{"formula": "MnRh4CuIn2", "sg": "P4/mmm", "xc": "r2SCAN", "C11 [GPa]": 294, "C12 [GPa]": 89.1, "C13 [GPa]": 157, "C33 [GPa]": 227, "C44 [GPa]": 103, "C66 [GPa]": 35.5}
{"formula": "MnH₂Cl₆", "sg": "C2/c", "xc": "r2SCAN+U+rVV10", "E_VBM − E_VBM(opposite spin) [eV]": 0.03, "opposite-spin conduction band edge above the CBM [eV]": 1.80}
{"formula": "KMoBr₆", "sg": "C2/c", "xc": "HSE06", "size of the largest magnetic moment inside any molybdenum atomic sphere [μ_B]": 0.83}
{"formula": "24R-ZnS", "sg": "R3m", "xc": "r2SCAN", "electron effective mass m_n* (density of states) [m₀]": 0.20, "conduction band effective density of states N_c at room temperature [cm^-3]": 2.2e+18, "splitting between the lowest and second-lowest conduction bands [eV]": 0.46, "m_h [m₀]": 1.1, "hole DOS mass m_dh [m₀]": 1.9, "VB effective density of states at room temperature [cm^-3]": 6.5e+19, "experimental value": "ZnS (phase not stated): hole mass 0.58 m_e (300 K, zincblende and wurtzite not distinguished)"}
{"formula": "CaNpRh₅P₂", "sg": "P4/mmm", "xc": "r2SCAN", "mean atomic volume [A^3/atom]": 16.1}
{"formula": "CuGaW2O8", "sg": "C2/c", "xc": "HSE06", "calculated direct band gap [eV]": 1.91, "bandgap calculated with spin–orbit coupling (SOC) [eV]": 1.75, "calculated minimum vertical band gap in the presence of SOC [eV]": 1.87}
{"formula": "MnFeCl₄", "sg": "C2/m", "xc": "r2SCAN+U+rVV10", "mean atomic volume [A^3/atom]": 22.2}
{"formula": "Sc₃MgCo₈", "sg": "R3m", "xc": "r2SCAN", "ρλ product along the least favorable axis [×10⁻¹⁶ Ω m²]": 17.6, "current spin polarization [%]": 51}
{"formula": "Pd₇SnSe₂", "sg": "I4/mmm", "xc": "r2SCAN", "absorptive part of the interband relative permittivity at 0.5 eV": 60, "absorptive part of the interband relative permittivity at 0.75 eV": 46, "absorptive part of the interband relative permittivity at 1 eV": 40, "absorptive part of the interband relative permittivity at 1.25 eV": 30, "absorptive part of the interband relative permittivity at 1.5 eV": 23, "absorptive part of the interband relative permittivity at 2 eV": 14}
{"formula": "Ca₄N₂Se", "sg": "Cmcm", "xc": "r2SCAN", "dE_g/dP [meV/GPa]": 8.9, "calculated band-gap deformation potential dE_g/d ln V [eV]": -0.60, "calculated direct band gap deformation potential ∂E_g,dir/∂ln V [eV]": -1.09, "bulk modulus of elasticity [GPa]": 67.7}
{"formula": "Sr₅Sn₂Bi₂", "sg": "Cmce", "xc": "r2SCAN+rVV10", "electron occupation of the 5s subshell per tin atom": 1.7, "normalized first moment of the occupied Sn 5s projected density of states about E_F [eV]": -6.81, "electron occupation of the 5p subshell per tin atom": 3.6, "normalized first moment of the occupied Sn 5p projected density of states about E_F [eV]": -1.41, "electron occupation of the 6s subshell per bismuth atom": 1.8, "normalized first moment of the occupied Bi 6s projected density of states about E_F [eV]": -9.85}
{"formula": "KHgSbBr₆", "sg": "P312", "xc": "r2SCAN+rVV10", "electron mass m* in the basal (ab) plane [m₀]": 0.76, "effective mass of electrons along the crystallographic c axis [m₀]": 0.67}
{"formula": "Sr3Pt4Ga2", "sg": "C2/m", "xc": "r2SCAN", "absorptive part of the interband relative permittivity at 0.5 eV": 79, "absorptive part of the interband relative permittivity at 0.75 eV": 39, "absorptive part of the interband relative permittivity at 1 eV": 23, "absorptive part of the interband relative permittivity at 1.25 eV": 19, "absorptive part of the interband relative permittivity at 1.5 eV": 15, "absorptive part of the interband relative permittivity at 2 eV": 15}
{"formula": "C₁₂H₈O₂", "sg": "P2₁/c", "xc": "r2SCAN+rVV10", "K_0 [GPa]": 15}
{"formula": "Rb₂U₃RuO₁₂", "sg": "R3̄m", "xc": "r2SCAN", "electron effective mass m_n* (density of states) [m₀]": 7.1, "conduction band effective density of states N_c at room temperature [cm^-3]": 4.7e+20, "ΔE to next CB (same spin) [eV]": 0.01, "m_h [m₀]": 4.0, "hole DOS mass m_dh [m₀]": 7.0, "VB effective density of states at room temperature [cm^-3]": 4.6e+20}
{"formula": "NiGa₂Se₄", "sg": "P3̄m1", "xc": "r2SCAN", "Weiss temperature θ_W [K]": -279}
{"formula": "LaScHfIr₂", "sg": "I4̄m2", "xc": "r2SCAN", "absorptive part of the interband relative permittivity at 0.5 eV": 75, "absorptive part of the interband relative permittivity at 0.75 eV": 41, "absorptive part of the interband relative permittivity at 1 eV": 27, "absorptive part of the interband relative permittivity at 1.25 eV": 23, "absorptive part of the interband relative permittivity at 1.5 eV": 24, "absorptive part of the interband relative permittivity at 2 eV": 16}
{"formula": "Sb₂OSe₂", "sg": "C2/m", "xc": "r2SCAN+rVV10", "electron occupation of the 4p subshell per selenium atom": 4.5, "DOS-weighted average of E − E_VBM over occupied Se 4p states [eV]": -2.16}
{"formula": "Sc₆Ag₅Sn", "sg": "Immm", "xc": "r2SCAN", "absorptive part of the interband relative permittivity at 3 eV": 9.2, "absorptive part of the interband relative permittivity at 5 eV": 7.8}
{"formula": "La₂Zr₂O₇", "sg": "C2/m", "xc": "r2SCAN", "ΔE(VB1–VB2) [eV]": 0.07}
{"formula": "Mg₈NiPt₂", "sg": "C2/m", "xc": "r2SCAN", "electron occupation of the 3d subshell per nickel atom": 9.2, "normalized first moment of the occupied Ni 3d projected density of states about E_F [eV]": -1.48, "electron occupation of the 5d subshell per platinum atom": 9.5, "normalized first moment of the occupied Pt 5d projected density of states about E_F [eV]": -3.42}
{"formula": "MoFe₆Al₅", "sg": "Cmmm", "xc": "r2SCAN", "main component V_zz of the EFG tensor at Mo [×10²¹ V/m²]": -0.70, "asymmetry parameter of the electric field gradient at Mo": 0.34, "Mo quadrupolar coupling magnitude [MHz]": 0.371, "maximum molybdenum nuclear quadrupole resonance (NQR) frequency [MHz]": 0.109}
{"formula": "Nb₂Al₃", "sg": "Fdd2", "xc": "r2SCAN", "electron occupation of the 4d subshell per niobium atom": 4.5, "normalized first moment of the occupied Nb 4d projected density of states about E_F [eV]": -2.30, "electron occupation of the 3p subshell per aluminum atom": 2.1, "normalized first moment of the occupied Al 3p projected density of states about E_F [eV]": -3.68}
{"formula": "HfRhCuSn", "sg": "F4̄3m", "xc": "r2SCAN", "E_f [eV atom⁻¹]": -0.53}